First-principles data

We ran HSE06 on Pb4Sn4Se2TeS5 (space group Pm) (remark: doubtful: it includes the strain energy of another functional's geometry) and found that its mixing energy relative to Pb2Sn2SeTe3 and Pb2Sn2SeS3 in the R3m structure is 10.49 meV atom⁻¹.